First-principles data

[PBEsol] intermetallic AuNiSn2 [P-3m1, No. 164]: formation energy per atom = -0.18 eV atom⁻¹